Computed values

ordered Pt3Si0.5Ge0.5 (space group No. 121)
functional: r2SCAN
density of states within about 0.2 eV of the Fermi level: 0.249 states/eV per atom

ordered In0.125Ga0.875Se0.75S0.25 (space group No. 156), P = 1.5 GPa
functional: rVV10
lowest optical phonon at the zone centre (negative if imaginary): 16.37 cm⁻¹

Ti3Ir2CoAl3 (space group No. 189)
functional: LDA
net magnetic moment: 0.0 μB/atom

AlB5N6 (space group No. 156), (0001) biaxial strain, ε = +1.5%
functional: r2SCAN
remark: without LO-TO splitting
highest zone-center phonon frequency: 1259 cm-1

Zn2BiS (space group No. 166)
functional: r2SCAN
volume: 20 Å³/atom

YInTe2 (space group R-3m)
functional: PBEsol on HSE06 bands with spin–orbit coupling
electron mobility at 300 K (mean over directions): 32.14 cm²/(V s)
electron mobility at 300 K (in the basal plane): 42.95 cm²/(V s)
electron mobility at 300 K (along c): 10.51 cm²/(V s)
hole mobility at 300 K (mean over directions): 373.8 cm²/(V s)
hole mobility at 300 K (in the basal plane): 340.9 cm²/(V s)
hole mobility at 300 K (along c): 439.6 cm²/(V s)

Sn3PtS6Se2 (space group No. 156), -2.4% [11-20] uniaxial strain
functional: PET-OMat-S+D3(BJ) (machine-learned potential)
lowest optical phonon at the zone centre (negative if imaginary): 12.53 cm⁻¹

LaGaTeSe (space group No. 26)
functional: PBEsol
shear modulus (Hill average): 39.82 GPa
Young's modulus (Hill average): 98.13 GPa
highest zone-centre vibration of the computed cell: 200.4 cm⁻¹
energy of mixing from LaGaSe2 and LaGaTe2 in the Pmc21 structure: -6.933 meV/atom
Poisson's ratio (Hill average): 0.232
longitudinal speed of sound in a polycrystal: 4.132 km/s

HfTi2Rh3Ni2B (space group No. 38)
functional: MACE-MPA-0 (machine-learned potential)
volume: 13 Å³/atom

Rh5Zn (space group No. 123), (001) biaxial strain, ε = +1.6%
functional: LDA
volume: 13 Å³/atom

CaRh3InGe (space group No. 187)
functional: PET-OMAD-S (machine-learned potential)
elastic constant C44: 66.05 GPa
Poisson's ratio (Hill average): 0.332
longitudinal speed of sound in a polycrystal: 4.828 km/s
transverse speed of sound in a polycrystal: 2.422 km/s
elastic Debye temperature: 307.7 K

BaTiWO6 (space group P312)
functional: PBEsol
bulk modulus: 96 GPa